orthorhombic As2InNaRb2 (space group Ibam)
functional: r2SCAN+rVV10
energy separation ΔE to the next valence band: 0.07 eV

cubic Al3Ge3ILi4O12 (space group P-43n)
functional: r²SCAN
K_0: 57 GPa

Rb2SnBr2Cl4 (space group I4/mmm), 119Sn Mössbauer spectrum
functional: r2SCAN+rVV10
Sn Mössbauer shift δ (w.r.t. CaSnO3 or SnO2): 0.78 mm/s
Sn quadrupole splitting: 0.05 mm/s
V_zz at the Sn nucleus: -0.62 ×10²¹ V/m²
Sn-site field-gradient asymmetry parameter: 0.00

tetragonal Co4Ga8Y (space group I4/mmm)
functional: r²SCAN
nearest-neighbour Co–Ga distance: 2.49 angstrom
nearest-neighbour Y–Ga distance: 2.93 angstrom

monoclinic SbSe7Sn4 (space group Cm)
functional: r2SCAN+rVV10
ρλ along the worst axis: 184 ×10⁻¹⁶ Ω m²

La3TiSb5 (space group P63/mcm)
functional: r2SCAN+rVV10
real part of the dielectric function at 633 nm: 5.5
imaginary part of the dielectric function at 633 nm: 19

cubic CoInRuZr (space group F-43m)
functional: r²SCAN
nearest-neighbour Co–In distance: 2.76 angstrom
nearest-neighbour Zr–Co distance: 2.76 angstrom
nearest-neighbour Zr–Ru distance: 2.76 angstrom

orthorhombic BeH12N6Na4 (space group Fdd2)
functional: r²SCAN
hull distance: 0.0 meV/atom
energy of cohesion: 3.31 eV/atom
ρ: 1.56 g/cm^3